DFT results

When SrCu2Ag3 (R3m) is calculated with r²SCAN+SOC (remark: doubtful: the cell and its end members may not have kept one structure), the formation energy referenced to the F-43m phases of SrAg5 and SrCu5 is 90.83 meV per atom.